DFT results

Compound & System & Theory & Remark & Bond length Al-H [Å] & Shortest bond length Al-Al [Å] & Longest bond length Al-Al [Å] \\
\hline
bare (111)-oriented aluminum surface & surface Al atom (bonded to H and 9 Al; level with the adsorbate-free surface's top heavy atom) beside the adsorbed product of the step B2H6 → H* + B2H5* (B2H6 dissociates at its B-H bond), θ = 0.91 nm⁻² & r²SCAN+rVV10 & the product may have lower forms & 1.82 & 2.76 & 3.00 \\